Within DD-r2SCAN, the aluminum-aluminum pair (Al_Hf–Al_Hf) in monoclinic HfO2 (spin-polarized, total moment 1 μB at charge state -1 and 0 μB at charge state -2, not the lowest-energy structure but a metastable one at charge state -1) (remark: one charge is never the lowest (negative U); the host also self-traps holes; such values missed their lab check) is found to have a vertical valence-band-to-defect transition energy, initial charge -1 of 3.08 eV.